With DFT-r2SCAN, we obtain for MgHgTe2 [R3m] (remark: without LO-TO splitting) a highest optical phonon frequency at Γ of 244 cm-1. Calculations on In$_2$B$_5$N$_6$P [R3m] with PET-MAD-S 1.6 (machine-learned potential) yield a bulk modulus K of 211 GPa. With DFT-PBEsol, we obtain for Na$_2$Ag$_2$ThS$_4$ [C2/m] a v$_t$ (polycrystal) of 1.796 km s⁻¹ and a Debye temperature (elastic) of 212.8 K. Calculations on VIr3 [Pm-3m] (-1.5% uniaxial strain along [001]) with DFT-r2SCAN yield a DOS near E$_F$ (about ±0.2 eV) of 0.484 states/eV per atom, a Fermi velocity averaged over the Fermi surface of 5.218 10⁵ m/s, a strain energy per atom of 4.210 meV atom⁻¹ and a uniaxial stress (tension positive) of -6.598 GPa.